Crystal & Symmetry & Case & Theory & Trap level Et − Ev (+/−) [eV] & Trap depth Ec − Et (+/−) [eV] \\
\hline
S3SeZn4 & No. 215 & F dopant on a Se site (F(Se)) & DD-RSH-CAM & 2.87 & 0.89 \\